When Cs2GeBr2Cl4 [I4/mmm] is calculated with r2SCAN+rVV10, the valence-band hole effective mass within the ab plane is 2.6 m₀ and the c-axis hole effective mass is 1.2 m₀. We ran r²SCAN on TiFeNiGa [F-43m] and found that its real relative permittivity (n² − k²) at 633 nm is 7.6 and its ε″(633 nm) is 20.